Simulation summary

Crystal & Case & Theory & Remark & Linear lattice strain per dopant density [Å³] & Computed change in the band gap from the dopants' lattice strain alone [eV] \\
\hline
In2O3 (Ia-3) with Y on 1.56% of the In sites (4.8×10²⁰ cm⁻³) & periodic array of neutral dopants, site beside 6 O, at the undoped r2SCAN lattice, site symmetry 2 & r2SCAN & not checked against measurements; another form is close in energy, and other methods may prefer it & 1.58 & -0.013 \\